Calculated properties

crystal, space group, system, functional, net spin magnetic moment per cell [μ_B]
Na10SrSn12, I-43m, "neutral antisite sodium on the tin sublattice (NaSn), calculated in a cell of 46 atoms", r²SCAN, 1